YFeF₆(100) surface in C2/m, #12, 10.5 Å film | HSE06 | largest on-site spin moment 4.353 Bohr magnetons
Rb₂ScAgF₆ in R-3, #148, neutral Sc-on-Ag antisite (Sc(Ag)), 40-atom cell | mTASK | largest on-site spin moment 0.890 Bohr magnetons
In₃GaAl₃P₇ in Cm, #8, neutral In vacancy (V(In)) (site 1 of 3), 42-atom cell | r2SCAN | largest on-site spin moment 0.455 Bohr magnetons
MnPdO₄ in P2₁/c, #14 | LDA | largest on-site spin moment 2.244 Bohr magnetons
rhombohedral BiFeO3 in R3c | mBEEF | largest on-site spin moment 3.976 Bohr magnetons [experiment: ordered moment 3.7 μB (perovskite, for Fe, neutron diffraction)]
V₅O₁₂ in P1, #1 | TM | largest on-site spin moment 0.752 Bohr magnetons
CsK₂OsO₄ in I-4m2, #119 | HSE06 | largest on-site spin moment 0.618 Bohr magnetons
Ca₂LaFeO₆ in R-3, #148 | PBEsol+U (remark: not the ground state) | largest on-site spin moment 2.860 Bohr magnetons
CsCaMnCl6 in C2 | HSE06 | largest on-site spin moment 3.852 Bohr magnetons
Ra2LaOsO6 in Fm-3m, (110) surface, 6.1 Å film | PBEsol (remark: not the ground state) | largest on-site spin moment 1.231 Bohr magnetons
Ti₃VO₈ in Immm, #71 | HSE06 | largest on-site spin moment 0.983 Bohr magnetons
TiVO₄(010) surface in P2₁/m, #11, 9.2 Å film | TASK | largest on-site spin moment 1.141 Bohr magnetons